Computed values

SCAN gives the (110) surface of zinc-blende CdS (space group F-43m) (6.3 Å film) (remark: doubtful: it includes the strain energy of another functional's geometry) a surface energy γ of 0.50 J/m^2.